When the reaction CO* → C* + O* on Si-terminated tetragonal MoSi2(112) is calculated with harmonic transition-state theory on r²SCAN+rVV10//rev-vdW-DF2 (remark: the same calculation in rev-vdW-DF2 missed its lab check on barriers; the surface itself rearranges), the log10 of the rate constant of the forward reaction in s⁻¹ at 200 °C is 5.6, the log10 of the rate constant of the forward reaction in s⁻¹ at 300 °C is 6.7, the log10 of the rate constant of the forward reaction in s⁻¹ at 400 °C is 7.5, the log10 of the reverse rate constant in s⁻¹ at 300 °C, per site at unit coverages is 1.1 and the log10 of the reaction probability per gas-surface collision at 300 °C is -3.4. We ran harmonic transition-state theory on rev-vdW-DF2 on the reaction Ru(Me-amd)(CO)2* → Ru(CO)2* + Me-amd* on Al-terminated RuAl(100) (Me-amd: N,N'-dimethylacetamidinate) (remark: this method missed its lab check on barriers; no saddle, as the path falls straight to the products) and found that its log10 of the rate constant of the forward reaction in s⁻¹ at 200 °C is 13.0, its log10 of the rate constant of the forward reaction in s⁻¹ at 300 °C is 13.1, its log10 of the rate constant of the forward reaction in s⁻¹ at 400 °C is 13.1 and its log10 of the reverse rate constant in s⁻¹ at 300 °C, per site at unit coverages is 5.1. When the reaction iPr-amd* → CH3CH(CH3)NC(CH2)NCH(CH3)CH3* + H* on Si-terminated NiSi2(111) (iPr-amd: N,N'-diisopropylacetamidinate) is calculated with harmonic transition-state theory on RPBE//rev-vdW-DF2, the log10 of the rate constant of the forward reaction in s⁻¹ at 200 °C is 3.9, the log10 of the rate constant of the forward reaction in s⁻¹ at 300 °C is 5.4, the log10 of the rate constant of the forward reaction in s⁻¹ at 400 °C is 6.5 and the log10 of the reverse rate constant in s⁻¹ at 300 °C, per site at unit coverages is 7.2. When the elementary step AlH(CH3)2Cl* + TaCl4* → Ta(CH3)Cl4* + AlH(CH3)Cl* on Al-terminated Al3Ta(110) is calculated with harmonic transition-state theory on optB88-vdW//rev-vdW-DF2 (remark: the same calculation in rev-vdW-DF2 missed its lab check on barriers; the program warned about an electronic state; the saddle is only one stage's, and another may be higher; the barrier may be too low, as DFT didn't follow the whole path; DFT didn't follow the whole path), the log10(kf/s⁻¹) at 200 °C, per site at unit coverages is -12.7, the log10(kf/s⁻¹) at 300 °C, per site at unit coverages is -8.5 and the log10(kf/s⁻¹) at 400 °C, per site at unit coverages is -5.6. When cyclo[C(CHC)CHCHCHCHCH]* + * → cyclo[C(CHC)CHCCHCHCH]* + H* over Ru(0001) is calculated with harmonic transition-state theory on RPBE//rev-vdW-DF2, the log10 of the rate constant of the forward reaction in s⁻¹ at 200 °C is 4.9, the log10 of the rate constant of the forward reaction in s⁻¹ at 300 °C is 6.3, the log10 of the rate constant of the forward reaction in s⁻¹ at 400 °C is 7.4 and the log10 of the reverse rate constant in s⁻¹ at 300 °C, per site at unit coverages is 8.5. We ran harmonic transition-state theory on optB88-vdW//rev-vdW-DF2 on the reaction Rh(acac)(CO)2* → Rh(CH3C(O)CHC(CH2)O)(CO)2* + H* on Rh(111) precovered with 6.4 CH3 per nm² (1.57 nm² cell, acac: acetylacetonate) (remark: the same calculation in rev-vdW-DF2 missed its lab check on clean surfaces' barriers; the barrier may be too high, as the path starts above the reactants' lowest state; may be too fast, as any rise to the separated fragments isn't counted) and found that its log10 of the rate constant of the forward reaction in s⁻¹ at 200 °C is -2.1, its log10 of the rate constant of the forward reaction in s⁻¹ at 300 °C is 0.3, its log10 of the rate constant of the forward reaction in s⁻¹ at 400 °C is 2.0 and its base-10 logarithm of the reaction probability per incident gas molecule at 300 °C, if not blocked by the layer is 0.0. We ran harmonic transition-state theory on rev-vdW-DF2 on the elementary step MoF6* + SiCl3* → MoF5* + SiCl3F* on Si-terminated Mo3Si(110) (remark: this method missed its lab check on barriers; the saddle is only one stage's, and another may be higher; DFT didn't follow the whole path) and found that its log10(kf/s⁻¹) at 200 °C, per site at unit coverages is 0.4, its log10(kf/s⁻¹) at 300 °C, per site at unit coverages is 2.2, its log10(kf/s⁻¹) at 400 °C, per site at unit coverages is 3.5 and its log10 of the reverse rate constant in s⁻¹ at 300 °C, per site at unit coverages is -0.1. We ran harmonic transition-state theory on RPBE//rev-vdW-DF2 on CH3NH2* → CH3NH* + H* on the Sc/Si-terminated ScSi(010) surface (lattice constants c < a < b) (remark: the program warned about an electronic state) and found that its log10 of the rate constant of the forward reaction in s⁻¹ at 200 °C is 1.7, its log10 of the rate constant of the forward reaction in s⁻¹ at 300 °C is 3.5 and its log10 of the rate constant of the forward reaction in s⁻¹ at 400 °C is 4.8.